Q: What does r²SCAN with independent particles and HSE06's gap give for SiPN$_{3}$ (P2$_{1}$, monoclinic)?
A: The Abbe number is 48.4, the spread of the onset of absorption between polarisations is 0.39 eV, the electronic permittivity by independent particles is 3.76, the limiting solar efficiency of a film 500 nm thick is 0.0 % and the absorption coefficient at 589 nm is 0.00 per μm.

Task: estimate the DFT (r2SCAN) result for the (1 1 0) surface of B2 GaRh.
Answer: surface energy 1.29 J/m²

Task: estimate the DFT (r2SCAN) result for CrScOSe$_{2}$ (Pnma, orthorhombic).
Answer: energy of formation -1.90 eV per atom

Q: What does DD-r²SCANH with spin-orbit coupling give for ZnCu$_{2}$SiTeS$_{3}$ (Cm, monoclinic)?
A: The calculated band gap is 2.01 eV.

Q: What does phonons at Γ and the response to a field (r²SCAN+rVV10) give for MgBeSn2P4 (I-4)?
A: The static permittivity, as AMSET was given it is 11.4 and the polar phonon's effective energy is 43 meV.

Task: estimate the r²SCAN+rVV10 result for LiSn4Te7 (P-3m1).
Answer: energy of formation -0.33 eV per atom

Task: estimate the DFT (r2SCAN) result for Ba4UN4 (C2) (remark: the magnetic order is undecided).
Answer: net moment 0.00 μB per atom

Q: What does r²SCAN+D4 give for GaS (R$\bar{3}$m, rhombohedral)?
A: The energy of formation is -0.77 eV per atom.
In the lab, GaS (P63/mmc) shows a formation enthalpy of -50 kcal/mol (298 K).

Q: What does DFT (r2SCAN) give for Ru$_{2}$Pa (Cmmm, orthorhombic)?
A: The volume is 17.4 Å³ per atom.

Q: What does r²SCAN+rVV10 give for Ba4HfAs4 (P42/nmc)?
A: The net moment is 0.00 μB per atom.

Task: estimate the DFT (PBEsol) result for La3Mg2Ga9 (Immm).
Answer: net moment 0.00 μB per atom

Task: estimate the HSE06+D3 result for CdSe (P6$_{2}$22, hexagonal).
Answer: net moment 0.00 μB per atom

Q: What does r²SCAN+rVV10 give for ScBiSe$_{2}$ (R$\bar{3}$m, rhombohedral)?
A: The shear modulus is 18 GPa and the Young's modulus is 49 GPa.

Task: estimate the DFT (r2SCAN) result for Li2FeSiS4 (Pmn21).
Answer: energy of formation -1.05 eV per atom

Task: estimate the r²SCAN+rVV10 result for ScSbTe$_{3}$ (R3m, rhombohedral).
Answer: volume 31.3 Å³ per atom

Task: estimate the Boltzmann equation in r²SCAN result for ordered Sc$_{0.25}$Al$_{0.75}$N (Cm, monoclinic).
Answer: share of the lattice thermal conductivity that is tunnelling between modes at 300 K by the Boltzmann equation in r2SCAN 0.00 %, ratio of the best direction's lattice thermal conductivity to the worst's at 300 K by the Boltzmann equation in r2SCAN 1.50, lattice thermal conductivity in its worst direction at 300 K by the Boltzmann equation in r2SCAN 72.70 W/(m K), mean width of the phonons, as a share of their frequency, at 300 K by the Boltzmann equation in r2SCAN 0.30 % and mean lattice thermal conductivity in r2SCAN at 300 K 86.4 W/(m K)

Q: What does r²SCAN+rVV10, with independent particles give for BiRhMg (Pnma, orthorhombic)?
A: The film's extinction coefficient k at 193 nm is 2.14, the film's refractive index n at 193 nm is 1.59 and the thickness for an optical density of 3 at 193 nm is 50 nm.

Task: estimate the DFT (r2SCAN) result for the (110) surface of Sn6SiO8 (F-43m).
Answer: surface energy 0.44 J/m²

Task: estimate the r²SCAN, with independent particles result for TaHfC$_{2}$ (R$\bar{3}$m, rhombohedral).
Answer: film's extinction coefficient k at 365 nm 1.77 and film's refractive index n at 365 nm 3.18

Q: What does r²SCAN+rVV10 give for RaSrMgP2 (Cmc21)?
A: The calculated least direct gap is 1.67 eV.

Task: estimate the DFT (r2SCAN) result for the (1 0 0) surface of Au$_{2}$Mg$_{4}$Ca (P4$_{2}$/mnm, tetragonal).
Answer: surface energy 0.84 J/m²

Q: What does HSE06+D3 give for KLiTe (P4/nmm)?
A: The calculated least direct gap is 3.67 eV, the density is 3.53 g/cm³ and the energy above competing phases is -69 meV/atom.

Task: estimate the PBE0 result for ordered Ba$_{0.5}$Sr$_{0.5}$Hf$_{0.5}$Zr$_{0.5}$O$_{3}$ (F$\bar{4}$3m, cubic).
Answer: energy of formation -3.44 eV per atom

Task: estimate the AMSET without the carriers' screening of phonons (r²SCAN's bands fitted to HSE06's, with spin-orbit coupling) result for YRbTe$_{2}$ (P6$_{3}$/mmc, hexagonal).
Answer: share of polar phonons in the pure crystal's scattering of electrons at 900 K 96 %, ratio of the best axis's peak power factor with electrons at 900 K by AMSET to the worst axis's at that doping 9.0, peak power factor with electrons at 900 K by AMSET along the best axis 18.2 μW/(cm K²), conductivity with 10¹⁹ electrons per cm³ at 900 K by AMSET 12 S/cm and mobility with 10¹⁹ electrons per cm³ at 900 K by AMSET 7 cm²/(V s)